Calculated properties

crystal, symmetry, case, functional, calculated band gap [eV]
tetragonal Ti2HfBa3O9, "P4mm, No. 99", -3% [001] uniaxial strain, r2SCANh, 2.89
monoclinic MnCdSe2, "Pm, No. 6", -, PBE0, 2.81
orthorhombic AlGa3P2As2, "Amm2, No. 38", -, PBEsol+D3, 1.19
monoclinic Si2GeO6, "C2, No. 5", -, HSE06@PBE, 6.79